Simulation summary

Formula  Space group  Case  Method  Remark  Result
tetragonal InAlN₂  I4̄2d  O_N center  r2SCAN with HSE06 band edges  -  (+1/0) thermodynamic transition level above the valence band edge 2.51 eV; (+1/0) thermodynamic transition level below the conduction band edge 0.03 eV
cubic perovskite strontium ferrate(IV)  Pm3̄m  (100) facet, outermost layer SrO, subsurface FeO₂ and, on the other side, outermost layer FeO₂, subsurface SrO  r2SCAN  -  average surface formation energy 1.19 J/m²; mean tensile surface stress averaged over in-plane directions 2.4 N/m
rhombohedral La₃YO₆  R3̄  Zr_La center  r2SCAN with HSE06 band edges  -  ZPL energy for hole capture by the 0 charge state 4.94 eV; E_rel (h⁺ capture at q = 0) 0.99 eV; average phonon energy ⟨ħω⟩ for hole trapping at a defect of charge 0 59 meV; Huang–Rhys factor (lower bound) for hole capture in the 0 charge state 16.7; classical energy barrier for hole capture by multiphonon emission at charge 0 3.94 eV; peak emission energy E_em for hole capture at charge 0 (if radiative) 3.95 eV
rhombohedral MgCdTe₂  R3m  V_Cd center  r2SCAN+rVV10 with HSE06 band edges  further charges may be stable  photoluminescence linewidth at 300 K for recombination of a conduction-band electron with the defect in charge state -1 0.33 eV
wurtzite aluminum antimonide  P6₃mc  Sn_Sb center, in the growth that favours it most  r2SCAN+rVV10 with HSE06 band edges  -  ΔH_f (E_F = E_VBM + E_g/2) 0.36 eV
monoclinic LiMnBr₃  P2₁/m  -  HSE06  -  calculated band gap of the monolayer 4.88 eV
Sr3HfTi2O9  P-3m1  (10-10) surface, ending in half a plane of O over SrTiO, 2 O and SrHfO  r2SCAN  -  half the trace of the surface stress tensor (tensile positive) 0.9 N/m
CoGa₀.₇₆₇Al₀.₂₃₃  Pm3̄m  random mixed crystal  r2SCAN  -  volume per atom 11.6 Å^3/atom
α-Ta2C  P-3m1  dilute Cr solute  r2SCAN  it replaces Ta  E_sol at the solubility limit 1.00 eV; volume change -3.6 Å³ per solute atom; magnetic moment m of the solute 1.9 Bohr magnetons
(110) tetragonal Ag₂InAlTe₄ surface  I4̄  outermost layer AgAlTe₂, subsurface Te, from the bulk band edges  HSE06  -  electron affinity (EA) 4.10 eV
ZrSiO4  I41/amd  interstitial Si  DD-RSH-CAM  further charges may be stable  (+4/+2) thermodynamic transition level above the valence band edge 5.26 eV; (+4/+2) thermodynamic transition level below the conduction band edge 2.76 eV; (+2/0) thermodynamic transition level above the valence band edge 5.83 eV; (+2/0) thermodynamic transition level below the conduction band edge 2.19 eV; (0/-2) thermodynamic transition level above the valence band edge 6.54 eV; (0/-2) thermodynamic transition level below the conduction band edge 1.48 eV
ceria (CeO2)  Fm-3m  interstitial Co  r2SCAN with HSE06 band edges  further charges may be stable  zero-phonon energy for electron capture at a centre of charge +3 2.77 eV; reorganisation energy λ for electron capture by a centre of charge +3 0.96 eV; avg. phonon energy (e⁻ capture at q = +3) 43 meV; lower bound on the electron–phonon coupling strength (Huang–Rhys S) for electron capture at defect charge +3 22.4; classical electron capture barrier ΔE_b (initial charge +3) 0.85 eV; vertical emission energy for radiative electron capture by the +3 state 1.80 eV
tetragonal Ga₂SbAs  I4̄2d  V_Sb center  r2SCAN+rVV10 with HSE06 band edges  -  number of unpaired electrons in the +1 charge state 0.00; number of unpaired electrons in the -1 charge state 0.00; number of unpaired electrons in the -2 charge state 1; number of unpaired electrons in the -3 charge state 0.00
rhombohedral MgCd₄S₅  R3m  Tm_Cd center, site 3a at 0 0 0.8  HSE06  4f levels left out  (+1/0) thermodynamic transition level above the valence band edge 2.35 eV; (+1/0) thermodynamic transition level below the conduction band edge 0.04 eV
(100) monoclinic zirconium nitride fluoride surface  P2₁/c  outermost layer F, subsurface Zr, from the bulk band edges  r2SCAN  -  electron affinity (EA) 5.38 eV
Mo3MnGa2C2  P3m1  -  r2SCAN  -  volume magnetization μ_0M 0.25 T; P(E_F) -7 %
(401̄) monoclinic SnSe₅ surface  C2/m  outermost layer Se, subsurface Se, Se and Se, from the bulk band edges  HSE06  -  ionization potential (IP) 6.28 eV
orthorhombic chrome carbide  -  V_C⁰ center, site 4c at 0.1 0.25 0.29, C-rich  r2SCAN  -  E_form 0.33 eV
AgGa0.733In0.267O2  R-3m  random alloy  HSE06  -  calculated energy band gap 1.86 eV
(010) orthorhombic magnesium tin nitride surface  Pna2₁  outermost layer MgSnN₂, subsurface MgSnN₂, pattern: 2 of 2 that end so  r2SCAN  -  bulk CBM minus lowest unoccupied surface-state energy 0.10 eV; half the trace of the surface stress tensor (tensile positive) -0.5 N/m
(001) orthorhombic BaLaCuS₃ surface  Pnma  outermost layer Ba, subsurface S  r2SCAN  -  vertical relaxation of surface barium (negative towards the centre of the slab) -0.35 Å
monoclinic Sr₂CaTi₃O₉  Pm  V_O center, site 1b at 0.57 0.5 0.98, in the growth that favours it most  r2SCAN with HSE06 band edges  further charges may be stable  ΔH_f (E_F = E_VBM + E_g/2) -3.03 eV
triclinic Hf₇ZrO₁₆  P1  Oᵢ center, in the growth that favours it most  r2SCAN with HSE06 band edges  further charges may be stable  ΔH_f (E_F = E_VBM + E_g/2) 1.21 eV
alpha-quartz silica  -  C_Si-S_O  HSE06  C_Si–S_O can rearrange into a lower defect; the host may rearrange around C_Si–S_O(+2)  (+2/+1) thermodynamic transition level above the valence band edge 1.29 eV; (+2/+1) thermodynamic transition level below the conduction band edge 6.50 eV
CuCdVO4  Cmcm  (111) surface, ending in half a plane of Cd over O, from the bulk band edges  r2SCAN  -  electron affinity (EA) 3.84 eV
orthorhombic Na₂LuMoO₄(PO₄)  Ibca  V_Na center  r2SCAN with HSE06 band edges  -  photoluminescence linewidth at 300 K for recombination of a conduction-band electron with the defect in charge state 0 0.84 eV
InSe  C2/m  -  HSE06  -  calculated band gap of the monolayer 2.43 eV
rutile magnesium fluoride  -  diffusion of interstitial magnesium, ion charge: 2, path: the easiest that leads in all three directions  r2SCAN on a learned potential's paths  -  3D migration barrier 0.54 eV
3R-MoTe2  R3m  Te vacancy, site 3a at 0 0 0.25, in the growth that favours it most  r2SCAN+rVV10 with HSE06 band edges  further charges may be stable  formation energy in the +2 charge state with the Fermi level at the valence band maximum 2.95 eV; formation energy in the +1 charge state with the Fermi level at the valence band maximum 2.58 eV; formation energy in the 0 charge state with the Fermi level at the valence band maximum 2.40 eV; formation energy in the -1 charge state with the Fermi level at the valence band maximum 3.22 eV; formation energy in the -2 charge state with the Fermi level at the valence band maximum 4.50 eV; formation energy in the -3 charge state with the Fermi level at the valence band maximum 6.10 eV
trigonal ScAlTeO₆  P3̄1c  Fe_Sc center  r2SCAN with HSE06 band edges  -  (0/-1) thermodynamic transition level above the valence band edge 3.42 eV; (0/-1) thermodynamic transition level below the conduction band edge 1.87 eV; (-1/-3) thermodynamic transition level above the valence band edge 4.47 eV; (-1/-3) thermodynamic transition level below the conduction band edge 0.82 eV
4H-silicon carbide  -  diffusion of interstitial phosphorus, triply positive  HSE06  -  2D migration barrier in the (0 0 1) plane 1.45 eV
Ag2In2TeSe3  C2  Ag on In's site  r2SCAN+rVV10 with HSE06 band edges  further charges may be stable  number of unpaired electrons in the -1 charge state 1; number of unpaired electrons in the -2 charge state 0.00